Calculated properties

crystal	system	theory	remark	result
unsupported (-111) nanosheet comprising 5 cationic layers of m-ZrO2 (P21/c)	with 1 × (O replaced by 2 Cl) on each face per 44 Å² cell	r2SCAN+rVV10	the same calculation in HSE06 missed its lab check; the k-mesh can miss a band edge	ionization energy from the bulk VBM averaged over both surfaces 8.07 eV
a free-standing (001) film of 4 cation layers cut from monoclinic (P21/c) Hf0.5Zr0.5O2	Hf and Zr in alternate planes, bare	one-shot HSE06 on r2SCAN+rVV10 orbitals and geometries	this method missed its lab check; the k-mesh can miss a band edge	IE from the bulk valence band edge (higher-E_vac face) 8.48 eV; bulk-based ionization potential (IP) of the surface with lower E_vac 8.43 eV
free-standing (010) slab of polar orthorhombic (Pca21) HfO2 with 6 cation layers	polar axis c, with 2 H2O taken up on each face per 26 Å² cell	HSE06 on r2SCAN+rVV10 geometries	not checked against measurements; sensitive to the arrangement of H; the k-mesh can miss a band edge	ionisation potential averaged over the two faces 8.11 eV; electron affinity χ (two-surface average) 1.86 eV; computed electronic band gap (counting any surface states) 6.25 eV
a free-standing (001) film of 6 cation layers cut from anatase (I41/amd) TiO2	2×2 cell, with 3 × (O replaced by 2 F) on each face per 57 Å² cell	one-shot HSE06 on r2SCAN+rVV10 orbitals and geometries	not checked against measurements; the k-mesh can miss a band edge	ionisation potential averaged over the two faces 9.69 eV